r²SCAN+D3(BJ) predicts that HfZrV2S8 in C2/m (remark: doubtful: the cells may differ in a second way, such as a distortion that only some of them made, so their differences needn't come from the stated change) has a calculated energy band gap of 0.00 eV.

r²SCAN+SOC predicts that tetragonal Cu1 Mg1 Zr4 in P4/mmm has an average DOS within approximately ±0.4 eV of the Fermi level of 0.779 states/eV per atom.

r2SCAN predicts that a neutral missing Sb atom (v_{Sb}) (next to 4 Ga) in tetragonal ordered Ga₀.₄Al₀.₆Sb in I4̄m2 (30 atoms/cell) has a calculated HOMO-LUMO energy gap ΔEHL of 0.000 eV.

r2SCAN predicts that a neutral missing B atom (v_{B}) (site 1 of 2) in orthorhombic B2 Fe2 Nb1 Ta1 in Amm2 (30 atoms/cell) has an average DOS within approximately ±0.4 eV of the Fermi level of 0.442 states/eV per atom, a spin polarization around the Fermi energy of -17.64 %, a net spin magnetic moment per cell of 21.29 μB and a highest spin magnetic moment among all atomic sites of 2.679 μB.

PBEsol predicts that Cd substituting for Au (Cd_{Au}) in cubic Au1 Cr4 Ga1 S8 in F4̄3m (sublattice concentration 1/4) (remark: not the ground state) has an average DOS within approximately ±0.4 eV of the Fermi level of 0.123 states/eV per atom, a net spin magnetic moment per cell of 47 μB and a highest spin magnetic moment among all atomic sites of 2.708 μB.

BEEF-vdW gives orthorhombic Ca1 Mg1 O8 Ti4 in Amm2 a formation enthalpy of -2.92 eV per atom.

LDA (VWN) gives hexagonal ordered Hf₀.₁₂₅Zr₀.₈₇₅N in P6̄m2 an average DOS within approximately ±0.4 eV of the Fermi level of 0.276 states/eV per atom.

PBEsol+DMFT gives Co substituting for Cu (Co_{Cu}) in cubic Cu2 O1 Ti4 in Fd3̄m (sublattice concentration 1/8) a largest screened d-shell local moment in the paramagnetic phase of 0.437 μB and a maximum instantaneous local moment of a d shell of 1.689 μB.

LDA gives P substituting for Te (P_{Te}) (3-fold site) in triclinic Ag1 In1 Te3 Zr1 in P1̄ (sublattice concentration 1/18) (remark: doubtful: it includes the strain energy of another functional's geometry) a substitutional energy of 0.49 eV.

AM05 gives a neutral S-on-Te antisite defect (S_{Te}) in a sheet of Bi2 I2 S1 Te1 (36 atoms/cell) (remark: doubtful) a conduction band minimum below the vacuum level of 4.56 eV.

r2SCAN predicts that a (100)-oriented tetragonal In4 Sb1 Te3 surface in I4/mmm (12.3 Å slab) has an average DOS within approximately ±0.2 eV of the Fermi level of 0.339 states/eV per atom.

optPBE-vdW gives tetragonal Al1 Mn1 Si1 in I4mm (remark: without LO-TO splitting) a highest phonon wavenumber at q = 0 (without LO–TO splitting) of 479 cm^-1.